Relaxed structures from a DFT study of the reaction HCOOH* → CHOH* + O* on Ru(10-15) precovered with 2.2 tmm per nm²

They can include metastable forms and reference structures, such as a clean host or a free molecule. Learned potentials proposed many of the starting structures, and made any amorphous part.

A slab (C12H18Ru80), relaxed in rev-vdW-DF2 with the first 40 atoms held:
110
Lattice="12.5651 0 0 -1.1695 10.7792 0 0 0 22.5" pbc="T T F"
Ru 6.883 0.747 6
Ru 6.591 3.442 6
Ru 6.299 6.136 6
Ru 6.006 8.831 6
Ru 0.308 0.034 6.134
Ru 0.016 2.728 6.134
Ru -0.276 5.423 6.134
Ru -0.569 8.118 6.134
Ru 4.544 1.856 6.804
Ru 4.252 4.551 6.804
Ru 3.96 7.246 6.804
Ru 3.667 9.941 6.804
Ru 10.535 1.143 6.937
Ru 10.242 3.838 6.937
Ru 9.95 6.533 6.937
Ru 9.657 9.227 6.937
Ru 2.498 0.271 7.607
Ru 2.205 2.966 7.607
Ru 1.913 5.661 7.607
Ru 1.621 8.355 7.607
Ru 8.196 2.252 7.741
Ru 7.903 4.947 7.741
Ru 7.611 7.642 7.741
Ru 7.318 10.337 7.741
Ru 0.159 1.381 8.411
Ru -0.134 4.075 8.411
Ru -0.426 6.77 8.411
Ru -0.718 9.465 8.411
Ru 6.149 0.667 8.544
Ru 5.857 3.362 8.544
Ru 5.564 6.057 8.544
Ru 5.272 8.752 8.544
Ru 10.385 2.49 9.214
Ru 10.092 5.185 9.214
Ru 9.8 7.88 9.214
Ru 9.508 10.574 9.214
Ru 3.81 1.777 9.348
Ru 3.518 4.471 9.348
Ru 3.225 7.166 9.348
Ru 2.933 9.861 9.348
Ru 8.349 0.903 10.011
Ru 8.05 3.602 10.018
Ru 7.76 6.293 10.01
Ru 7.474 8.995 10.01
Ru 1.773 0.185 10.127
Ru 1.471 2.888 10.114
Ru 1.187 5.578 10.127
Ru 0.89 8.276 10.117
Ru 6 2.018 10.774
Ru 5.708 4.708 10.771
Ru 5.423 7.409 10.787
Ru 5.129 10.096 10.79
Ru 11.971 1.31 10.934
Ru 11.388 6.696 10.941
Ru 11.094 9.369 10.939
Ru 11.679 3.98 10.951
Ru 3.933 0.431 11.637
Ru 3.637 3.119 11.614
Ru 3.343 5.813 11.634
Ru 9.623 2.404 11.722
Ru 9.355 5.106 11.702
Ru 9.03 7.792 11.724
Ru 3.055 8.513 11.652
Ru 8.764 10.5 11.726
Ru 1.611 1.494 12.309
Ru 1.292 4.271 12.323
Ru 1.013 6.889 12.318
Ru 0.718 9.64 12.321
Ru 7.554 0.793 12.459
Ru 7.267 3.526 12.523
Ru 6.952 6.234 12.458
Ru 6.681 8.912 12.473
Ru 11.63 5.353 13.111
Ru 11.047 10.741 13.113
Ru 11.92 2.635 13.165
Ru 4.736 7.352 13.216
Ru 11.305 8.026 13.163
Ru 4.445 10.008 13.221
Ru 5.257 1.897 13.259
Ru 4.937 4.667 13.255
C 7.705 3.641 14.648
H 8.927 7.195 14.655
C 9.845 7.767 14.819
H 1.694 2.247 14.938
H 8.387 2.82 14.883
H 8.13 4.627 14.869
C 0.668 2.638 14.966
H 10.023 1.52 15.052
C 10.851 2.232 15.057
C 6.337 3.452 15.096
C 11.08 5.596 15.142
C 12.418 0.267 15.214
C 12.171 1.701 15.203
C 11.037 7.054 15.169
C -0.329 7.841 15.172
H 9.682 8.776 15.196
C 5.837 2.108 15.299
C 5.496 4.609 15.311
H 10.103 5.128 15.322
H 0.627 7.322 15.284
H 0.593 3.65 15.367
H 0.864 0.002 15.547
H 10.623 3.215 15.464
H 6.589 1.361 15.577
H 6.018 5.526 15.607
H -0.357 8.842 15.594
H 10.471 10.472 15.736
H 11.87 5.159 15.769
H 4.907 2.027 15.881
H 4.568 4.433 15.872
